Calculated properties

When Pt₃TeSSe₄ (No. 8) is calculated with DFT-PBEsol, the volume is 20.3 A^3/atom. When RbNaTa$_4$O$_{12}$ (F-43m) is calculated with DFT-PBE, the volume is 16.4 A^3/atom. When ordered NiGe$_{0.25}$Si$_{0.75}$ (Pm) is calculated with DFT-PBE, the volume is 12.6 A^3/atom. We ran MACE-MPA-0 (machine-learned potential) on BaNa$_2$S$_2$ (P-3m1) and found that its volume is 27.7 A^3/atom.